First-principles data

| Compound | Space group | System | Method | Result |
|---|---|---|---|---|
| CsC4Bi2Se | P2/m, #10 | - | DFT-r2SCAN | volume 24.4 A^3/atom |
| Hf5Si3N | P63/mcm, #193 | (10-10) face | DFT-PBEsol | work function 4.41 eV |
| AlScGe3O9 | P-1, #2 | - | DFT-r2SCAN | magnetization M 0.00 Bohr magnetons per atom |
| Ta2Te2O11 | Pnma, #62 | - | DFT-r2SCAN | shear modulus G 96 GPa; Young modulus 228 GPa |
| Al2Ga7Ir2Co6 | P-3m1, #164 | - | DFT-PBEsol | formation energy from the elements -0.42 eV per atom |
| La10Na8N2S17 | Cm, #8 | neutral lanthanum monovacancy (VLa) | DFT-r2SCAN | M_tot(with vacancy) − M_tot(pristine) 1 μB |
| ZrSc4N4 | I4/m, #87 | - | DFT-r2SCAN | formation energy from the elements -1.89 eV per atom |
| Al13Li12O26 | P-1, #2 | (010) face | DFT-r2SCAN | work function 6.83 eV |